Simulation summary

B + Rb system (two neutral atoms in free space), lowest-energy electronic solution found, interaction potential in units of the bare nucleus–nucleus Coulomb energy
functional: scalar-relativistic r2SCAN
remark: not checked against measurements
screening function at r = 0.125 Å: 0.412
screening function at r = 0.15 Å: 0.357
screening function at r = 0.2 Å: 0.274
screening function at r = 0.25 Å: 0.220
screening function at r = 0.3 Å: 0.182
screening function at r = 0.35 Å: 0.149

Re + Hg system (two neutral atoms in free space), lowest-energy electronic solution found, interaction potential in units of the bare nucleus–nucleus Coulomb energy
functional: scalar-relativistic r2SCAN
remark: not checked against measurements; lacks spin-orbit coupling, which matters here
screening function at r = 1.2 Å: 0.00188
screening function at r = 1.3 Å: 0.00134
screening function at r = 1.4 Å: 0.000961
screening function at r = 1.5 Å: 0.000692
screening function at r = 1.6 Å: 0.000497
screening function at r = 1.8 Å: 0.000253

an isolated pair of neutral S and Ag atoms, lowest electronic state found, the interaction energy over the bare nuclei's repulsion
functional: scalar-relativistic r2SCAN
remark: not checked against measurements
screening function at r = 0.6 Å: 0.0440
screening function at r = 0.7 Å: 0.0312
screening function at r = 0.8 Å: 0.0214
screening function at r = 0.9 Å: 0.0144
screening function at r = 1 Å: 0.00978
screening function at r = 1.1 Å: 0.00671

Cd + In system (two neutral atoms in free space), lowest-energy electronic solution found, interaction potential in units of the bare nucleus–nucleus Coulomb energy
functional: scalar-relativistic r2SCAN
remark: not checked against measurements
screening function at r = 0.8 Å: 0.0156
screening function at r = 0.9 Å: 0.0110
screening function at r = 1 Å: 0.00798
screening function at r = 1.1 Å: 0.00579
screening function at r = 1.2 Å: 0.00413
screening function at r = 1.3 Å: 0.00290

Al + Sb system (two neutral atoms in free space), lowest-energy electronic solution found, interaction potential in units of the bare nucleus–nucleus Coulomb energy
functional: scalar-relativistic r2SCAN
remark: not checked against measurements
screening function at r = 0.2 Å: 0.244
screening function at r = 0.25 Å: 0.188
screening function at r = 0.3 Å: 0.150
screening function at r = 0.35 Å: 0.122
screening function at r = 0.45 Å: 0.0800
screening function at r = 0.5 Å: 0.0657

an isolated pair of neutral P and Pd atoms, lowest electronic state found, the interaction energy over the bare nuclei's repulsion
functional: scalar-relativistic r2SCAN
remark: not checked against measurements
screening function at r = 2 Å: -0.000511

Ca + Ir system (two neutral atoms in free space), lowest-energy electronic solution found, interaction potential in units of the bare nucleus–nucleus Coulomb energy
functional: scalar-relativistic r2SCAN
remark: not checked against measurements
screening function at r = 0.7 Å: 0.0207
screening function at r = 0.8 Å: 0.0138
screening function at r = 0.9 Å: 0.00922

Mo + Tc system (two neutral atoms in free space), lowest-energy electronic solution found, interaction potential in units of the bare nucleus–nucleus Coulomb energy
functional: scalar-relativistic r2SCAN
remark: not checked against measurements; r2SCAN's free Tc atom has a configuration that isn't the lowest in CCSD(T)
screening function at r = 1.6 Å: 0.000142
screening function at r = 1.8 Å: -0.000146
screening function at r = 2 Å: -0.000213

Rb + Cd system (two neutral atoms in free space), lowest-energy electronic solution found, interaction potential in units of the bare nucleus–nucleus Coulomb energy
functional: scalar-relativistic r2SCAN
remark: not checked against measurements
screening function at r = 0.7 Å: 0.0245
screening function at r = 0.8 Å: 0.0171
screening function at r = 0.9 Å: 0.0118
screening function at r = 1 Å: 0.00821
screening function at r = 1.1 Å: 0.00586
screening function at r = 1.2 Å: 0.00426

Be + Kr system (two neutral atoms in free space), lowest-energy electronic solution found, interaction potential in units of the bare nucleus–nucleus Coulomb energy
functional: scalar-relativistic r2SCAN
remark: not checked against measurements
screening function at r = 1.4 Å: 0.00615
screening function at r = 1.5 Å: 0.00466
screening function at r = 1.6 Å: 0.00360
screening function at r = 1.8 Å: 0.00230
screening function at r = 2 Å: 0.00157
screening function at r = 2.2 Å: 0.00111

Ca + Cr system (two neutral atoms in free space), lowest-energy electronic solution found, interaction potential in units of the bare nucleus–nucleus Coulomb energy
functional: scalar-relativistic r2SCAN
remark: not checked against measurements
screening function at r = 1.8 Å: 0.000712
screening function at r = 2 Å: 0.000441
screening function at r = 2.2 Å: 0.000262
screening function at r = 2.4 Å: 4.09e-05
screening function at r = 2.6 Å: -0.000118

Ca + Nb system (two neutral atoms in free space), lowest-energy electronic solution found, interaction potential in units of the bare nucleus–nucleus Coulomb energy
functional: scalar-relativistic r2SCAN
remark: not checked against measurements
screening function at r = 1.2 Å: 0.00539
screening function at r = 1.3 Å: 0.00385
screening function at r = 1.4 Å: 0.00270
screening function at r = 1.5 Å: 0.00185
screening function at r = 1.6 Å: 0.00125
screening function at r = 1.8 Å: 0.000535

Cd + Hg system (two neutral atoms in free space), lowest-energy electronic solution found, interaction potential in units of the bare nucleus–nucleus Coulomb energy
functional: scalar-relativistic r2SCAN
remark: not checked against measurements
screening function at r = 0.4 Å: 0.0611
screening function at r = 0.45 Å: 0.0480
screening function at r = 0.5 Å: 0.0384
screening function at r = 0.6 Å: 0.0257
screening function at r = 0.7 Å: 0.0174
screening function at r = 0.8 Å: 0.0118

an isolated pair of neutral O and Fe atoms, lowest electronic state found, the interaction energy over the bare nuclei's repulsion
functional: scalar-relativistic r2SCAN
remark: not checked against measurements
screening function at r = 0.125 Å: 0.423
screening function at r = 0.15 Å: 0.368
screening function at r = 0.2 Å: 0.279
screening function at r = 0.25 Å: 0.215
screening function at r = 0.3 Å: 0.171
screening function at r = 0.35 Å: 0.139

an isolated pair of neutral Cl and Hf atoms, lowest electronic state found, the interaction energy over the bare nuclei's repulsion
functional: scalar-relativistic r2SCAN
remark: not checked against measurements
screening function at r = 0.3 Å: 0.122
screening function at r = 0.35 Å: 0.0949
screening function at r = 0.4 Å: 0.0751
screening function at r = 0.45 Å: 0.0595
screening function at r = 0.5 Å: 0.0473
screening function at r = 0.6 Å: 0.0308

an isolated pair of neutral P and Ag atoms, lowest electronic state found, the interaction energy over the bare nuclei's repulsion
functional: scalar-relativistic r2SCAN
remark: not checked against measurements
screening function at r = 0.25 Å: 0.188
screening function at r = 0.3 Å: 0.149
screening function at r = 0.35 Å: 0.121
screening function at r = 0.4 Å: 0.0972
screening function at r = 0.45 Å: 0.0783
screening function at r = 0.5 Å: 0.0640